Computed values

When an Ag2InGaTe2Se2(20-1) slab [No. 5] (AgGaSe2 termination above AgInTe2, from the bulk band edges) is calculated with r2SCAN+rVV10, the ionization potential is 5.5 eV.